DFT results

Formula & Symmetry & System & Functional & Remark & Result \\
\hline
A-type lanthanum sesquioxide & - & native O interstitial neighboring La-site Al, lowest-energy structure taken separately for each charge & DFT-HSE06 & the pair may not be bound; not checked against measurements & (2−/0) thermodynamic transition level above the valence band edge 2.00 eV; pressure coefficient of the (0/-2) transition level relative to the valence band maximum 28 meV/GPa; d[E$_{C}$ − ε(0/-2)]/dP -23 meV/GPa \\
monoclinic gallium sesquioxide & - & B hopping between interstitial positions, path: the lowest for long-range travel along one line, charge +3 & DFT-r2SCAN & not checked against measurements & migration energy 1.21 eV \\
the reaction CuI* + SiH3* → Cu* + SiH3I* on Cu(111) & - & - & rev-vdW-DF2 & this method missed its lab check & energy barrier measured from the isolated adsorbed reactants 1.02 eV \\
gas-phase reaction Si(CH3)3(NHSi(CH3)3) + Si(NH2)4 → Si(CH3)3(NHSi(NH2)3) + Si(CH3)3(NH2) & - & second reactant: a molecular model of an amino group; surface modeled: silicon nitride & transition-state theory with Eckart tunneling on ωB97M-V//ωB97X-D3(BJ) & not checked against measurements & log10(k$_{∞}$/k$_{coll}$) at 100 °C -29.5; log10(k$_{∞}$/k$_{coll}$) at 200 °C -24.8; log10(k$_{∞}$/k$_{coll}$) at 300 °C -21.7; log10(k$_{∞}$/k$_{coll}$) at 400 °C -19.6 \\
NaPd3H2 & Cmmm & r2SCAN structure, axes c < a < b & r2SCAN + spin-orbit coupling + Boltzmann transport with a constant relaxation time & the same calculation in r2SCAN missed its lab check on Hall coefficients for a constant mean free path; the mean Hall coefficient's sign depends on the scattering that is assumed; so anisotropic that a polycrystal's value can lie far from the mean & initial slope dρ_H/dB of the ordinary Hall resistivity for B ∥ a at 295 K (negative if electron-like) -1.93 ×10⁻¹⁰ m³/C; ordinary Hall effect (OHE) coefficient in a weak b-axis magnetic field at 295 K (negative for electrons) -1.31 ×10⁻¹⁰ m³/C; ordinary weak-field Hall coefficient at 295 K with the field along the c axis (negative for electron-like carriers) -0.610 ×10⁻¹⁰ m³/C; ordinary R$_{H}$ at 295 K (low-field limit, directional average, negative if electron-like) -1.28 ×10⁻¹⁰ m³/C \\
hydroxylated monoclinic HfO$_{2}$($\bar{1}$11) with terminal OH, bridging OH and H$_{2}$O densities of 2.3, 2.3 and 2.3 nm⁻², respectively & - & etch step *Hf + *OH + HCl(g) + H2O(g) → *Hf-Cl + H2O(g) + H2O(g) (HCl turning OH into H2O, with H2O as the proton's relay), in-plane supercell area: 1.31 nm2 & ωB97M-V//r2SCAN+rVV10 & not checked against measurements; no saddle was found; the barrier from the intact adsorbed state is unknown & max_(i<j) (E$_{j}$ − E$_{i}$) along the reaction path, including desorption 1.51 eV \\
H-atom loss on electron ionization of gaseous H$_{2}$S (products: SH⁺ + H + 2 e⁻) & - & - & ωB97M-V//ωB97X-D3(BJ) & not checked against measurements & thermodynamic energy threshold E$_{thr}$ at 0 K 14.25 eV \\
bare Cu(111) versus β-Si3N4(0001) with 6.0 OH and 6.0 NH per nm² & - & initial uptake of methoxo(methyl)bis(methylcyclopentadienyl)hafnium with no inhibitor, precursor at 10 Pa & transition-state theory on r2SCAN+rVV10 (no better than guessing on published processes) & this method missed its lab check on sticking probabilities; first steps on ideal surfaces, not a film's selectivity; the limits are for a further step that takes 1 s or no time; the slab has a lower form; this approach missed its lab check on selectivity; uptake on Cu(111) may be too high; uptake on hydroxylated Si3N4 may be too low & lower limit of log10 of the uptake rate on Cu(111) over that on hydroxylated Si$_{3}$N$_{4}$ at 150 °C -2.0; lower limit of log10 of the uptake rate on Cu(111) over that on hydroxylated Si$_{3}$N$_{4}$ at 250 °C -2.3; lower limit of log10 of the uptake rate on Cu(111) over that on hydroxylated Si$_{3}$N$_{4}$ at 350 °C -2.2; upper end of the estimated range of log10 of the Cu(111) versus hydroxylated Si$_{3}$N$_{4}$ uptake-rate ratio at 150 °C 3.1; upper end of the estimated range of log10 of the Cu(111) versus hydroxylated Si$_{3}$N$_{4}$ uptake-rate ratio at 250 °C 2.8; upper end of the estimated range of log10 of the Cu(111) versus hydroxylated Si$_{3}$N$_{4}$ uptake-rate ratio at 350 °C 2.1 \\
wurtzite-structure AlN with 8.33% of its cation sites occupied by In & - & (0001) layer biaxially strained by +2%, one quasi-random Al$_{44}$In$_{4}$N$_{48}$ structure, one polar domain & DFT-PBEsol & the same calculation in r2SCAN+rVV10 missed its lab check & effective d$_{33}$ of a film clamped by its substrate, along the film normal 6.50 pm/V \\
aqueous cleavage of the Si-N bond of Si(OH)2-NH in the ring Si(OH)2NH(SiH2NH) (a cluster model of silicon nitride) by water & - & associative mechanism, in pure water, 3 extra water molecules treated explicitly & ωB97M-V/C-PCM//B3LYP-D4 & this method missed its lab check & Gibbs free energy of the reactant complex relative to the separated reactants at 25 °C 14.5 kJ/mol; Gibbs free energy of the first transition state (Si-O bond formation) relative to the separated reactants at 25 °C 46.3 kJ/mol; G(adduct intermediate) − G(separated reactants) at 25 °C 41.0 kJ/mol; relative Gibbs energy of the post-reaction complex (25 °C, separated reactants as zero) -93.7 kJ/mol \\
orthorhombic Pca2₁ Hf$_{0.5}$Zr$_{0.5}$O$_{2}$ & - & Hf$_{16}$Zr$_{16}$O$_{64}$ SQS supercell, one configuration, matched to the polar phase's (001) plane at -2% biaxial strain, own lowest-energy orientation & HSE06 on r2SCAN+rVV10 geometries & not checked against measurements & ΔE relative to the polar Pca2_1 film -27.1 meV per formula unit \\
bixbyite In2O3 & Ia-3 & C on O's site next to interstitial H, charge -1, atom: In with 1 C at 2.15 Å and 5 O at 2.20 to 2.28 Å, 2.2 Å from the defect & HSE06 ΔSCF on r2SCAN geometries & such values missed their lab check, which had only other elements & In 3d XPS chemical shift vs. the equivalent site in the defect-free crystal -0.78 eV; In 3d binding energy minus its site-averaged value in the defect-free lattice -0.76 eV \\
Ti(NH$_{2}$)Br(a) → Ti(NH$_{2}$)(a) + Br(a) on TiN(100)-N/Ti & - & - & r2SCAN+rVV10//rev-vdW-DF2 & the same calculation in rev-vdW-DF2 missed its lab check & activation barrier relative to the adsorbed reactant 1.53 eV \\
SiHCl$_{3}$(a) → SiHCl$_{2}$(a) + Cl(a) on the Ir(111) facet & - & - & harmonic transition-state theory on optB88-vdW//rev-vdW-DF2 & the same calculation in rev-vdW-DF2 missed its lab check on barriers; it probably has a faster way to split; the saddle is mainly another motion than the bond's breaking & log10(k$_{f}$/s⁻¹) at 200 °C 5.6; log10(k$_{f}$/s⁻¹) at 300 °C 6.7; log10(k$_{f}$/s⁻¹) at 400 °C 7.4; log10 of the reverse rate constant in s⁻¹ at 300 °C, per site at unit coverages -3.1; reactive sticking coefficient at 300 °C (log10) -4.6 \\
electron-induced dipolar dissociation of gaseous SnCl$_{2}$I$_{2}$ into I⁻ and SnCl$_{2}$I⁺ & - & - & ωB97M-V//ωB97X-D3(BJ) & not checked against measurements & thermodynamic energy threshold E$_{thr}$ at 0 K 7.65 eV \\
non-crystalline In–Ga–Zn oxide with [In]:[Ga]:[Zn] = 10:1:1 & - & O atom (bonded to 2 In and 1 Zn; 3.22 Å from the defect) at an O vacancy holding one H (charge +1; as H on metal; the missing O was bonded to 3 In; nearest metals In at 1.8 Å, In at 2.2 Å, In at 2.3 Å, In at 3.2 Å and In at 3.6 Å) & LAK on r2SCAN geometries & such values missed their lab check; a learned potential made the glass & ¹⁷O quadrupole coupling C_Q (eQV_zz/h) 3.71 MHz \\